Computed values

Compound	Space group	System	Theory	Remark	Work function [eV]
Zr<sub>2</sub>VS<sub>4</sub>Te<sub>2</sub>	-	freestanding sheet	rMS-RPBEl	doubtful	5.5
BaPd4B	Pnma	(001) surface, 17.9 Å film	DFT-r2SCAN	-	2.9
ScAuZnAl	-	film with its surfaces parallel to the (110) planes, about 9 Å thick, with Cd for the outermost Zn	DFT-PBEsol	-	4.2
BaCuSn	C2/m	(010) surface, 8.7 Å film	r²SCAN+SOC	-	3.3
TaNbC2	R3m	(11-20) surface, 6.2 Å film	DFT-PBEsol	-	4.0
IrO2	P42/mnm	(100) surface, 4.5 Å film	DFT-r2SCAN	-	6.1
(100) Ti<sub>2</sub>Pt<sub>3</sub>Zn surface	C2/m, no. 12	8.2 Å film	DFT-r2SCAN	-	4.1
(101) Nb<sub>8</sub>Ru surface	I4/mmm, no. 139	12.3 Å film	WC	-	3.2
(10-10) Y<sub>3</sub>PTe<sub>2</sub> surface	P-3m1, no. 164	14.3 Å film	DFT-HSE06	-	3.4
(10-10) Ca<sub>2</sub>Pd<sub>6</sub>As<sub>3</sub> surface	P-62m, no. 189	18.9 Å film	DFT-PBEsol	-	3.7
TaMoSi	P-62m	(10-10) surface, 11.9 Å film	DFT-HSE06	-	4.4
Ca2Ag	-	(10-10) film, about 7 Å thick, with Mg for the outermost Ca	optB86b-vdW	-	3.3
(110) SrY<sub>3</sub>In<sub>2</sub> surface	Pmc2<sub>1</sub>, no. 26	4.7 Å film	optPBE-vdW	-	3.4
ScMnGe	P4/nmm	(001) surface, 13.4 Å film	DFT-PBEsol	-	3.2
(100) TaCu surface	P4/nmm, no. 129	11.1 Å film	DFT-r2SCAN	-	4.2
SrMgAg<sub>2</sub>Ga<sub>2</sub>	-	film with its surfaces parallel to the (10-10) planes, about 12 Å thick, with Hg for the outermost Ag	DFT-r2SCAN	doubtful	4.2
(100) CaTaIr surface	P4/nmm, no. 129	8.9 Å film	BEEF-vdW	-	3.8
(110) Y<sub>4</sub>ScAg<sub>5</sub> surface	P4/mmm, no. 123	9.9 Å film	DFT-HSE06	-	3.3
(010) La<sub>6</sub>NO<sub>5</sub> surface	C2/m, no. 12	16.3 Å film	DFT-HSE06	-	2.8
(110) RhPdNiAl surface	F-43m, no. 216	6.3 Å film	PBEsol+SOC	-	4.9
Ca2Cu2Ga	C2/c	(010) surface, 11.1 Å film	r²SCAN+D4	-	3.1
(100) Y<sub>4</sub>SiGeS<sub>2</sub> surface	I-4m2, no. 119	11.3 Å film	DFT-r2SCAN	-	3.7
CoGe2	C2/m	(100) surface, 10.8 Å film	DFT-HSE06	-	4.6
Ba2SnGe	Amm2	(010) surface, 5.2 Å film	r²SCAN+rVV10	-	2.0
(110) TaWN<sub>2</sub> surface	Cmc2<sub>1</sub>, no. 36	12.2 Å film	DFT-r2SCAN	-	3.9
(010) TaPd<sub>6</sub>Cu<sub>5</sub> surface	Cmmm, no. 65	17.6 Å film	vdW-DF3-opt1	-	4.9
(010) YNiAl<sub>3</sub> surface	Pnma, no. 62	8.0 Å film	DFT-r2SCAN	-	4.1
(10-10) BaPd<sub>2</sub>Ga surface	P6<sub>3</sub>/mmc, no. 194	7.6 Å film	DFT-PBEsol	-	3.2
(010) Zn<sub>2</sub>SnAs<sub>3</sub> surface	Cc, no. 9	12.2 Å film	DFT-HSE06	-	5.5
(10-10) Hf<sub>2</sub>V<sub>3</sub>Fe surface	P6<sub>3</sub>/mmc, no. 194	13.3 Å film	HSEsol	-	3.5
RuCu	-	film with its surfaces parallel to the (11-20) planes, about 8 Å thick	DFT-PBEsol	-	4.6
(11-20) NiCuAl<sub>2</sub> surface	R3m, no. 160	6.8 Å film	DFT-r2SCAN	-	4.3